Calculated properties

ZrNiGe [Pnma]
functional: r2SCAN
crystal density: 7.93 g cm⁻³
E_compound − E_competing phases: 33 meV atom⁻¹
atomisation energy per atom: 5.56 eV per atom
Fermi-level density of states: 0.17 per eV per atom

(01-12) magnesium hexafluorostannate surface [R-3], against: CdTe
functional: r2SCAN+rVV10
semilocal ionization energy: 11.39 eV
electron affinity χ from a semilocal functional: 5.40 eV

ordered LiBaMgAlGe0.5Si0.5N4 [C2]
functional: r2SCAN
G: 71 GPa
Young modulus: 176 GPa

CdAlBS4 [I-4], Be_B
functional: the study of a defect (r2SCAN+rVV10, against HSE06's band edges, with one trapped carrier's self-interaction removed)
defect formation energy (DFE) with E_F at the center of the band gap, under defect-favoring growth conditions: 0.42 eV

trivanadium silicide [P4_2/n]
functional: PBEsol
magnetization M: 0.00 μB per atom

YZrN2 [R-3m]
functional: r2SCAN
mean specific surface energy of the Wulff polyhedron: 1.35 J m-2
Wulff area fraction of the main facet family: 100 %
flatness of the Wulff construction: 1
elongation of the Wulff polyhedron: 1.01
Wulff shape sphericity Ψ: 0.81
formation energy E_f of 5 nm NPs: -1.809 eV per atom

RuO2 [Pa-3], (100) surface
functional: r2SCAN
specific surface energy: 1.75 J m-2

FeNiSi4 [I4_1/amd]
functional: r2SCAN
crystal density: 4.93 g cm⁻³
E_compound − E_competing phases: 25 meV atom⁻¹
atomisation energy per atom: 4.96 eV per atom
Fermi-level density of states: 0.32 per eV per atom